First-principles data

Ni2Si3Ta [P-4m2] by hybrid DFT (HSE06) => average DOS within approximately ±0.2 eV of the Fermi level 0.318 states/eV per atom, Voigt–Reuss–Hill shear modulus 62.98 GPa, Hill Young's modulus EH 168.8 GPa, C11 303.0 GPa, C12 75.17 GPa, C13 137.0 GPa
CrB-type nickel monoboride, +2.25% shear strain between [100] and [010] by DFT (LDA) => average DOS within approximately ±0.2 eV of the Fermi level 0.277 states/eV per atom, average Fermi velocity 4.647 10⁵ m/s, strain energy 1.760 meV/atom, shear stress σs 3.277 GPa
YRh4P3 [P4/mmm], on the lattice of CaRh4P3 by DFT (PBEsol) => average DOS within approximately ±0.2 eV of the Fermi level 0.447 states/eV per atom
BaCu2Mg [R3m] by WC => cell volume per atom 24 Å^3/atom